DFT results

Q: What does r2SCAN give for Ce on C's site in C in Fd-3m (charge +2)?
A: The Ce off-centering distance d_off is 0.34 Å.